intermetallic Hf$_{2}$ZrRh in P4/mmm, #123, under uniaxial strain of +0.8% in the [110] direction
functional: PET-MAD-S 1.6 (machine-learned potential)
remark: without LO-TO splitting
highest optical phonon frequency at Γ: 154 cm⁻¹

MgSc$_{2}$O$_{4}$ (magnesium scandium oxide) in Cmce, #64
functional: GGA-PBEsol
remark: without LO-TO splitting
highest optical phonon frequency at Γ: 677 cm⁻¹

intermetallic TiCr$_{3}$ in Immm, #71
functional: GGA-PBEsol
remark: without LO-TO splitting
highest optical phonon frequency at Γ: 354 cm⁻¹

intermetallic SrPtGa$_{3}$ in I4mm, #107, under an applied pressure of 5 GPa
functional: HSE06
remark: without LO-TO splitting
highest optical phonon frequency at Γ: 219 cm⁻¹

ScRhAu2 in P4/mmm, -3% uniaxial strain along [110]
functional: GGA-PBEsol
remark: without LO-TO splitting
highest optical phonon frequency at Γ: 230 cm⁻¹

InBNP in R3m, at 5 GPa
functional: GGA-PBEsol
remark: without LO-TO splitting
highest optical phonon frequency at Γ: 980 cm⁻¹

intermetallic PdRh$_{2}$ in Immm, #71
functional: GGA-PBEsol
remark: without LO-TO splitting
highest optical phonon frequency at Γ: 213 cm⁻¹

AgInSn in P2/m
functional: PET-MAD-S 1.6 (machine-learned potential)
remark: without LO-TO splitting
highest optical phonon frequency at Γ: 141 cm⁻¹

In$_{2}$Bi$_{2}$Se$_{5}$ (indium bismuth selenide) in P$\bar{3}$m1, #164, -3% (0001) biaxial strain
functional: rVV10
remark: without LO-TO splitting
highest optical phonon frequency at Γ: 169 cm⁻¹

InAl2As3 in Imm2, -2.4% biaxial strain in the (001) plane
functional: PET-MAD-S 1.6 (machine-learned potential)
remark: without LO-TO splitting
highest optical phonon frequency at Γ: 366 cm⁻¹

BaSiN$_{2}$ in I$\bar{4}$2d, #122, +2.4% biaxial strain in (110), no Poisson relaxation
functional: SOGGA11
remark: without LO-TO splitting
highest optical phonon frequency at Γ: 965 cm⁻¹

ZrW2S5Se in Cm, +2.25% biaxial strain in the (001) plane
functional: rVV10
remark: without LO-TO splitting
highest optical phonon frequency at Γ: 398 cm⁻¹

Ba$_{3}$InN$_{3}$ (barium indium nitride) in P6$_{3}$/m, #176
functional: PET-OMat-S+D3(BJ) (machine-learned potential)
remark: without LO-TO splitting
highest optical phonon frequency at Γ: 507 cm⁻¹

PbGe$_{2}$Si$_{5}$ in Cm, #8
functional: GGA-PBEsol
remark: without LO-TO splitting
highest optical phonon frequency at Γ: 490 cm⁻¹

Na2CoSnI6 in R3
functional: r²SCAN
remark: doubtful; without LO-TO splitting
highest optical phonon frequency at Γ: 144 cm⁻¹

SnHf$_{2}$SiO$_{8}$ in Cmmm, #65
functional: PET-OMAD-S (machine-learned potential)
remark: without LO-TO splitting
highest optical phonon frequency at Γ: 799 cm⁻¹

Pt2ZrTiS4Se4 in C2/m, on the lattice of Hf2ZrTiS4Se4
functional: r²SCAN+D3(BJ)
remark: without LO-TO splitting
highest optical phonon frequency at Γ: 312 cm⁻¹

MoSTe in Cm, +3% uniaxial strain along [010], other dimensions held
functional: r²SCAN+D3(BJ)
remark: without LO-TO splitting
highest optical phonon frequency at Γ: 407 cm⁻¹

SnGe$_{2}$SiO$_{8}$ in Cmmm, #65
functional: PET-OMAD-S (machine-learned potential)
remark: without LO-TO splitting
highest optical phonon frequency at Γ: 828 cm⁻¹

VGeSb in I4mm, on the lattice of VGeAs
functional: LDA
remark: without LO-TO splitting
highest optical phonon frequency at Γ: 306 cm⁻¹

Rh$_{2}$B$_{3}$ (rhodium boride) in P6$_{3}$/mmc, #194
functional: HSE06
remark: without LO-TO splitting
highest optical phonon frequency at Γ: 665 cm⁻¹

RbNaH$_{2}$I$_{4}$ in I222, #23
functional: GGA-PBEsol
remark: without LO-TO splitting
highest optical phonon frequency at Γ: 931 cm⁻¹

Sr4ZnIn in P4/mmm
functional: LDA
remark: without LO-TO splitting
highest optical phonon frequency at Γ: 134 cm⁻¹

Cu$_{3}$TaSe$_{2}$Te$_{2}$ in Cmm2, #35
functional: r²SCAN
remark: without LO-TO splitting
highest optical phonon frequency at Γ: 275 cm⁻¹

Zr$_{2}$Ru$_{3}$GeSi$_{3}$ in Amm2, #38
functional: MACE-MPA-0 (machine-learned potential)
remark: without LO-TO splitting
highest optical phonon frequency at Γ: 378 cm⁻¹

ZrSn$_{2}$S$_{3}$Se$_{3}$ in P3m1, #156, under uniaxial strain of +0.75% in the [11$\bar{2}$0] direction
functional: HSE06+D3(BJ)
remark: without LO-TO splitting
highest optical phonon frequency at Γ: 347 cm⁻¹

Co$_{2}$IrSi$_{3}$ (cobalt iridium silicide) in P4/mmm, #123, at the lattice parameters of Ru$_{2}$IrSi$_{3}$
functional: r²SCAN
remark: without LO-TO splitting
highest optical phonon frequency at Γ: 359 cm⁻¹

Na3BiS4 in I-42m
functional: HSE06
remark: without LO-TO splitting
highest optical phonon frequency at Γ: 336 cm⁻¹

InAlS3 in R3m
functional: PET-OMat-S+D3(BJ) (machine-learned potential)
remark: without LO-TO splitting
highest optical phonon frequency at Γ: 497 cm⁻¹

Cs$_{2}$MoOF$_{5}$ in I4mm, #107
functional: optB88-vdW
remark: without LO-TO splitting
highest optical phonon frequency at Γ: 924 cm⁻¹

Rb3ClBr2 in P-3m1
functional: MACE-MPA-0 (machine-learned potential)
remark: without LO-TO splitting
highest optical phonon frequency at Γ: 137 cm⁻¹

intermetallic SrPdCu$_{4}$ in P$\bar{6}$m2, #187
functional: HSE06
remark: without LO-TO splitting
highest optical phonon frequency at Γ: 221 cm⁻¹